Calculated properties

r2SCAN+rVV10 gives tantalum nickel sulfide (Ta2NiS5) (Cmcm, #63) a sunlight absorbed by an opaque piece of 64 %, a daylight through a 10 nm film of 34 %, a width of hyperbolic range of 0.00 eV and a mean interband ε2 from 800 to 2500 nm of 5.9.
DFT (r2SCAN) predicts that Tl3SbO7 (Cmcm, #63) has a sunlight absorbed by an opaque piece of 80 %, a daylight through a 10 nm film of 73 %, a width of hyperbolic range of 0.00 eV and a mean interband ε2 from 800 to 2500 nm of 0.89.